{"formula": "Sn₂BaLi₂Te₄", "sg": "R-3m, #166", "xc": "DD-r2SCANH with spin-orbit coupling", "excess of the smallest direct bandgap over the fundamental bandgap at the DD-r2SCANH level [eV]": 0.00}
{"formula": "Mg₂Ga₂C₅N₁₀", "sg": "P-1, #2", "xc": "DD-r2SCANH with spin-orbit coupling", "excess of the smallest direct bandgap over the fundamental bandgap at the DD-r2SCANH level [eV]": 0.03}
{"formula": "In6Ga2SeS7", "sg": "R3m", "xc": "DD-r2SCANH with spin-orbit coupling", "excess of the smallest direct bandgap over the fundamental bandgap at the DD-r2SCANH level [eV]": 0.00}
{"formula": "KNaCu6S4", "sg": "C2/m", "xc": "DD-r2SCANH with spin-orbit coupling", "excess of the smallest direct bandgap over the fundamental bandgap at the DD-r2SCANH level [eV]": 0.08}
{"formula": "C₂HN₃", "sg": "P6₃/mcm, #193", "xc": "DD-r2SCANH", "excess of the smallest direct bandgap over the fundamental bandgap at the DD-r2SCANH level [eV]": 0.01}
{"formula": "Mo₄Ga₃Se₁₀S", "sg": "P321, #150", "xc": "DD-r2SCANH with spin-orbit coupling", "excess of the smallest direct bandgap over the fundamental bandgap at the DD-r2SCANH level [eV]": 0.15}
{"formula": "Mg₂BaSb₂", "sg": "P-3m1, #164", "xc": "DD-r2SCANH with spin-orbit coupling", "excess of the smallest direct bandgap over the fundamental bandgap at the DD-r2SCANH level [eV]": 0.84}
{"formula": "Sn₂CdBeP₄", "sg": "I-4, #82", "xc": "DD-r2SCANH with spin-orbit coupling", "excess of the smallest direct bandgap over the fundamental bandgap at the DD-r2SCANH level [eV]": 0.02}
{"formula": "Li5Mg2AlP4", "sg": "I-42m", "xc": "DD-r2SCANH", "excess of the smallest direct bandgap over the fundamental bandgap at the DD-r2SCANH level [eV]": 0.00}
{"formula": "MgBeSn2P4", "sg": "I-4", "xc": "DD-r2SCANH with spin-orbit coupling", "excess of the smallest direct bandgap over the fundamental bandgap at the DD-r2SCANH level [eV]": 0.07}
{"formula": "sanbornite (BaSi₂O₅)", "xc": "DD-r2SCANH with spin-orbit coupling", "excess of the smallest direct bandgap over the fundamental bandgap at the DD-r2SCANH level [eV]": 0.15}
{"formula": "Na2S3", "sg": "Cmc21", "xc": "DD-r2SCANH", "excess of the smallest direct bandgap over the fundamental bandgap at the DD-r2SCANH level [eV]": 0.11}
{"formula": "KTaB₂O₆", "sg": "R-3, #148", "xc": "DD-r2SCANH with spin-orbit coupling", "excess of the smallest direct bandgap over the fundamental bandgap at the DD-r2SCANH level [eV]": 0.00}
{"formula": "Mg2Pt3O8", "sg": "R3m", "xc": "DD-r2SCANH with spin-orbit coupling", "excess of the smallest direct bandgap over the fundamental bandgap at the DD-r2SCANH level [eV]": 0.00}
{"formula": "BP", "sg": "P6₃mc, #186", "xc": "DD-r2SCANH", "excess of the smallest direct bandgap over the fundamental bandgap at the DD-r2SCANH level [eV]": 1.84}
{"formula": "AgPa3N4S2", "sg": "R3m", "xc": "DD-r2SCANH with spin-orbit coupling", "excess of the smallest direct bandgap over the fundamental bandgap at the DD-r2SCANH level [eV]": 0.17}